{"formula": "LaPt2Si2", "sg": "Fmmm", "xc": "r²SCAN+SOC", "remark": "doubtful: it relaxed to a cell whose proportions differ from the given one's by over 8%", "mean atomic volume [Å^3/atom]": 18}